Computed values

tetragonal Pt2NiZn (I4/mmm), collinear AFM, moments changing sign from one (110) plane to the next | HSE06 | theoretical band gap: 0.0 eV
tetragonal YOs2GeP (I4mm) | LDA | N(E) within ~0.2 eV of E_F: 0.369 states/eV per atom
orthorhombic Tl2GeClBr3 (Immm) | rSCAN | reflectance at 589 nm: 20.32 % | 589 nm refractive index: 2.623 | extinction coefficient κ (λ = 193 nm): 1.567
cubic TaMo (Fd-3m), lattice fixed to that of WMo | EAM (force field) | G_H: 103.1 GPa | Young's modulus E in the Hill approximation: 275.0 GPa | second-order elastic constant C11: 389.5 GPa | second-order elastic constant C12: 218.2 GPa | second-order elastic constant C44: 116.7 GPa | Poisson's ratio (Voigt–Reuss–Hill average): 0.334
rhombohedral BaBi2HfO6 (R3) | PBEsol (remark: doubtful: the cell is unstable against strain in DFT) | second-order elastic constant C44: 28.16 GPa | Poisson's ratio (Voigt–Reuss–Hill average): 0.440 | polycrystalline longitudinal sound velocity: 3.680 km/s | v_t (polycrystal): 1.206 km/s | Debye temperature derived from elastic moduli: 162.2 K
tetragonal TaTi5Fe2 (P-4m2) | PET-OMat-S (machine-learned potential) (remark: doubtful: the cell is unstable against strain in DFT) | second-order elastic constant C11: 189.8 GPa | second-order elastic constant C12: 116.8 GPa | second-order elastic constant C13: 117.6 GPa | second-order elastic constant C33: 208.7 GPa | second-order elastic constant C44: 17.29 GPa
Ti2SiGeO8 (Pmma), on the lattice of Sn2SiGeO8 | DD-r²SCANH | theoretical band gap: 2.9 eV
MgSiO3 post-perovskite (Cmcm), +2.4% uniaxial strain along [100], other dimensions held | DD-RSH-CAM | theoretical band gap: 8.6 eV [lab value: unstrained MgSiO3 (enstatite, Pbca): band gap 8.8 eV (300 K, normal-incidence specular reflectance)]